Simulation summary

When LuInO3 (P63cm) is calculated with DFT-r2SCAN, the density is 8.29 g cm⁻³, the energy relative to competing phases is 33 meV atom⁻¹ and the cohesive energy (E$_{coh}$) is 5.87 eV atom⁻¹. Experiment gives LuInO3 (P63cm) a density of 8.3 g/cm³.

We ran r2SCAN+rVV10 on alpha-strontium metasilicate (C2/c, No. 15) and found that its density is 3.69 g cm⁻³, its energy relative to competing phases is -45 meV atom⁻¹ and its cohesive energy (E$_{coh}$) is 6.37 eV atom⁻¹. Measurements on SrSiO3 (C2/c) find a density of 3.65 g/cm³ (monoclinic).